trigonal Li2HfF6 in P-31m
functional: GGA-PBE
remark: doubtful: it includes the strain energy of another functional's geometry
E_form: -3.52 eV/atom

rhombohedral Mg2AsI(11-20) in R3m, 11.2 Å thick layer
functional: r²SCAN
E_vac − E_CBM: 3.48 eV

Cd2V2O7 in C2/m
functional: GGA-PBE
avg. distance from Cd to its 6 NNs: 2.339 angstrom

rhombohedral Rb2O6IBr in R3m
functional: r²SCAN
E_form: -0.88 eV/atom